DFT results

| Compound | Symmetry | Theory | D(EF) [per eV per atom] |
|---|---|---|---|
| Y6AgAl3 | P21/m | DFT-r2SCAN | 0.81 |
| PaCeK2Se4 | P2/m, monoclinic | r2SCAN+rVV10 | 0.36 |
| CuCm2O4 | I4/mmm, tetragonal | r2SCAN+U | 0.14 |
| Cu2Te2Se5 | C2/m, monoclinic | r2SCAN+rVV10 | 0.19 |
| Ag5Y4Ba | P4/mmm, tetragonal | DFT-r2SCAN | 0.70 |
| FeNi2 | Cmcm | DFT-r2SCAN | 0.60 |
| Al6Ga12Mg | R-3m, rhombohedral | DFT-r2SCAN | 0.34 |
| ordered Sr0.5Ca0.5GaSn | P63/mmc, hexagonal | DFT-r2SCAN | 0.24 |